At the r2SCAN+rVV10 shifted to the HSE06 gap level, Tl2TeO3 (space group P21/c) shows a long-wavelength index of refraction of 2.35, a high-frequency dielectric constant of 5.51, a refractive index n (λ = 589 nm) of 2.49, a birefringence Δn at long wavelengths of 0.111, a refractive-index anisotropy at 589 nm of 0.149 and an Abbe number Vd of 12.

According to r2SCAN+rVV10 shifted to the HSE06 gap, MgCaSe₂ (space group Cmcm) has a long-wavelength index of refraction of 2.28, a high-frequency dielectric constant of 5.18, a refractive index n (λ = 589 nm) of 2.40, a birefringence Δn at long wavelengths of 0.078, a refractive-index anisotropy at 589 nm of 0.100 and an Abbe number Vd of 14.